ωB97M-V//ωB97X-D3(BJ) (ωB97X-V for some structures) predicts that the gas-phase WH₃(O)F···AlH₃ adduct formed prior to ligand exchange to WH₄(O) and AlH₂F (S = 0) (remark: not checked against measurements) has an enthalpy change from the free reactants at 298 K of -132.4 kJ mol⁻¹.
rev-vdW-DF2 predicts that the band of the bend of OH bonded to Si (mixed with the Si-O stretch of OH bonded to Si; motion of the slab's own bonds; the lower in wavenumber of 2 such; one mode per cell) at the reacting site before the step O-SiMe3* + HfCl4 → O-HfCl3* + SiMe3Cl (earlier: SiMe3(NMe2) binds at O-H and loses NMe2 as HNMe2) on low-cristobalite SiO₂(101) (single-silanol coverage: 4.9 nm⁻²) (1.6 nm² surface cell) (remark: such values missed their lab check in r2SCAN+rVV10) has a harmonic frequency ω of 866 cm^-1.
DD-PBE0 on HSE06 geometries predicts that the N_O–Sr_Hf center in ordered Hf₀.₅Zr₀.₅O₂ (space group Pc, No. 7) (polar orthorhombic phase, Hf and Zr in alternate (001) planes, charge 0, spin 1/2, on the O site with 2 Hf and 1 Zr at a mean 2.11 Å, about C1 symmetry, nucleus: Zr with 6 O at 1.99 to 2.26 Å and 1 N at 2.19 Å, 2.19 Å from the atom with the most spin) (remark: the isotropic part is numerically unsure by about 3 MHz; the isotropic part lacks core polarization) has an a_iso(⁹¹Zr) of 8.11 MHz.
r2SCAN on HSE06 geometries predicts that the point defect Ir_Zr in monoclinic zirconia (space group P2₁/c, No. 14) (charge +1, spin 1, about C1 symmetry, nucleus: Zr with 7 O at 2.02 to 2.37 Å, 3.43 Å from the atom with the most spin) (remark: the ground state is unsure) has an atomic spin population (Voronoi partitioning) of 0.004 electrons.
HSE06 ΔSCF on r2SCAN+rVV10 geometries predicts that a Hf atom (bonded to O and 11 C, and to O of the surface) of intact adsorbed Hf(MeCp)2Me(OMe) on amorphous Al2O3 with 7.2 OH per nm² (coverage 0.45 per nm²) (remark: its lab check passed, but had no case like this; one small patch, and a learned potential made the glass; the surface is metastable, as it has a lower form; its calibration, in a metal, may not carry over; a bond of the surface opens; less sure for a transition metal in a compound) has a Hf 4f7/2 core-level binding energy (CLBE, from the surface's pre-adsorption vacuum level, aligned to one measured peak) of 20.64 eV.
RPBE on r2SCAN geometries gives an extra B atom in amorphous W36Si14N50 (relaxed from the largest voids, mean over sites) (remark: the same calculation in r2SCAN missed its lab check; a learned potential made the glass; the glass settled further at some sites; single hops understate the barrier to diffusion) a minimum migration energy for one hop of 1.29 eV and a solution energy at the easiest hop's saddle against bulk B of 1.08 eV.
TASK on r2SCAN geometries gives Mg-doped BAs (F-43m, 5.7×10²⁰ cm⁻³, 1.56% of B sites substituted) (neutral dopants arranged periodically, fixed undoped r2SCAN cell, without spin-orbit interaction) (remark: the same calculation in HSE06 missed its lab check) a computed ΔE_g on doping (host-like band edges) of -0.129 eV.
PBEsol on r2SCAN geometries gives substitutional Be on the Ti site in amorphous Ti₄₇N₃₃O₂₀ (averaged over sites) (remark: not checked against measurements; a learned potential made the glass) a substitution energy relative to bulk Be and bulk Ti of 1.94 eV.
harmonic transition-state theory on RPBE//rev-vdW-DF2 predicts that the reaction Ru(dmbd)(CO)3* → Ru(CO)3* + dmbd* on Ru(0001) (dmbd: 2,3-dimethylbutadiene) (remark: a ligand is bound by another atom than usual; the path may rise further; only an estimate, as no saddle converged) has a log10 of the reverse rate coefficient in s⁻¹ per surface site at 300 °C, for unit coverages of the reacting species of -1.5.
ωB97X-D3(BJ) predicts that the protolysis of Rh(MeCp)(C6H8) with HCOOH in the gas phase, yielding Rh(HCOO)(C6H8) + MeCpH (MeCpH: 1-methylcyclopentadiene, chd: 1,3-cyclohexadiene) has a Δ_rS(298 K, 1 bar) of 18.8 J/(mol K) and a zero-point energy difference (products minus reactants) of -3.1 kJ mol⁻¹.
GGA-PBEsol predicts that the band of the skeletal bend at N bonded to two C and two Ga (mixed with the skeletal bend at Ga bonded to four N; the lower in wavenumber of 2 such; one mode per cell) at the reacting site after the step Hf(NMe2)4 → Hf(NMe2)3* + NMe2* on GaN(101̄0), clean surface (1.0 nm² surface cell) (remark: not checked against measurements; the product may have lower forms; rough, from few k-points) has an in-plane IR intensity per cell (x + y) of 120 km/mol.
RPBE on r2SCAN geometries gives vacancy-mediated tin diffusion in tungsten (W) (space group Pm3̄n, No. 223) (W-site substitutional–vacancy pair, vacancy also on the W site) (remark: not checked against measurements) a 3D migration barrier of 3.29 eV, a highest saddle-point energy for solute jumps, relative to the most stable solute–vacancy pair of 1.35 eV and a vacancy–solute binding energy, positive for attraction of 0.91 eV.
r2SCAN meta-GGA predicts that an O atom (bonded to 3 In and 1 Zn; 2.78 Å from the defect) at an O vacancy (charge +2; the missing O was bonded to 2 In and 2 Zn; nearest metals Zn at 2.3 Å, In at 2.3 Å, In at 2.3 Å, Zn at 2.8 Å and Zn at 3.2 Å) in amorphous In-Ga-Zn-O (In:Ga:Zn = 1:1:2) (remark: not checked against measurements; a learned potential made the glass; without the cell's charged background, about 0.2 eV higher per unit of positive charge; with the core hole its sign may differ) has an O 1s binding energy shift without final-state effects, relative to the O average in the defect-free film of 0.45 eV and an initial-state O 1s core-level shift (CLS) from the same atom's binding energy in the pristine structure of 0.80 eV.
ωB97M-V//ωB97X-D3(BJ) gives gaseous TiCl3(Me-amd) (name: trichloro(N,N'-dimethylacetamidinato)titanium) an energy change of the cation on relaxation from the neutral geometry of -0.53 eV and an energy of the optimised anion relative to the vertically formed anion of -0.54 eV.
rev-vdW-DF2 gives a single Ga adatom on the bare anatase TiO₂(101) surface (remark: the same calculation in r2SCAN+rVV10 missed its lab check on barriers) an adatom migration barrier for hopping in the most favorable direction of 0.274 eV.
LAK on r2SCAN geometries predicts that InAlP₂ (P-4m2) containing 1.4×10²¹ Si atoms/cm³ in place of 12.5% of the In atoms (long-range-ordered alloy, regularly spaced neutral dopants, constrained to the pristine r2SCAN cell, no SO coupling) (remark: not checked against measurements) has a doping-induced valence band edge shift (aligned at the host cores) of -0.081 eV, an unfolded weight at the valence band edge E_v of 90 %, a fraction of the valence band edge state on silicon of 0.4 %, a ΔE_CBM (doped minus undoped, host cores aligned) of -0.170 eV, an unfolded weight at the conduction band edge E_c of 90 % and a Si contribution to the conduction band minimum of 9.0 %.
rev-vdW-DF2 predicts that dissociation of adsorbed CH₃CCH into CH₃CC* and H* on Al-terminated ZrAl₃(110) (D0₂₃ structure) (remark: this method missed its lab check) has a forward activation barrier from the adsorbed reactant of 1.73 eV and an E_a,app (from the gas-phase reactant) of -0.64 eV.
GGA-PBEsol gives Mn_5/θ-TaN(0001):NH (1 ML, on the next N sites) (remark: an idealized termination; the same calculation in r2SCAN+rVV10 missed its lab check; reactions weren't searched for, so a lower one may exist) an energy difference E(surface bonds broken) − E(lowest intact form) of -4.81 eV.
GGA-PBEsol gives a 6-atom Au cluster on hydroxylated monoclinic HfO₂(1̄11), with 2.3 terminal OH and 2.3 bridging OH per nm² (most stable configuration found, no reaction with the surface) (remark: the same calculation in r2SCAN+rVV10 missed its lab check; rests on an intact structure that is metastable against reacting with the surface) an energy released per atom when isolated adatoms aggregate into the cluster (positive if exothermic) of 1.58 eV, a detachment energy of one atom to an isolated adatom of 2.18 eV, a ΔE per atom relative to bulk metal of 1.13 eV, an average energy per atom needed to remove all atoms of the cluster from the surface to vacuum as free atoms of 2.60 eV, a dissociation energy into adsorbed 4-atom and 2-atom clusters of 0.50 eV and a dissociation energy into adsorbed 3-atom and 3-atom clusters of 2.41 eV.
r2SCAN+rVV10 gives the reaction GaCl3(g) → GaCl2* + Cl* (dissociative adsorption; GaCl2 goes to the As atom and Cl to the Al atom) at two bonded surface atoms (bare Al and bare As) on bare AlAs(110) (cell area 1.36 nm²) (remark: not checked against measurements) an E_ads before reaction (negative = bound) of -2.78 eV.
ωB97X-D3(BJ) gives the gas-phase ligand exchange Cu(dmap)2 + Zn(C2H5)2 → Cu(C2H5)(dmap) + Zn(C2H5)(dmap) (dmap: 1-dimethylamino-2-propoxide) an interatomic distance R(Cu-C) of the newly created bond in the first product of 1.94 Å, a Mayer bond order of the first product's new copper–carbon bond of 0.99, a q_Hirshfeld(Cu) in product 1 of 0.55 e, a r_Zn–O (new bond in product 2) of 1.85 Å, a BO_Mayer(Zn–O) of the new bond in product 2 of 1.06 and a Hirshfeld atomic charge of Zn in the second reaction product of 0.46 e.
GGA-PBEsol gives the band of the rock of NH2 bonded to Si (3 modes per cell) at the reacting site after the step N-H* + Hf(MeCp)2Me(OMe) → N-Hf(MeCp)2(OMe)* + CH4 on β-Si₃N₄(0001) with NH₂ and NH coverages of 6.0 and 6.0 nm⁻² (1.5 nm² surface cell) (remark: not checked against measurements; the product may have lower forms; rough, from few k-points) an in-plane IR intensity per cell (x + y) of 300 km/mol.
r2SCAN on HSE06 geometries gives the Si_Al–V_N center in wurtzite aluminum nitride (space group P6₃mc, No. 186) (charge -1, spin 1/2, about Cs symmetry, nucleus: Al with 3 N at 2.00 to 2.01 Å, with the most spin) an e²qQ/h of ²⁷Al of 5.54 MHz and an atomic spin population (Voronoi partitioning) of 0.230 electrons.
RPBE ΔSCF on r2SCAN+rVV10 geometries gives a surface Co atom (bonded to 9 Co, and to O of the adsorbate; 0.1 Å above the adsorbate-free surface's top heavy atom; one of 2 alike) beside intact adsorbed tBuCOOH on bare Co(0001) (coverage 1.19 per nm²) (remark: its lab check passed, but had no case like this; about the mean of a spin-split line) a Co 2p3/2 binding energy shift relative to the substrate peak of -0.24 eV.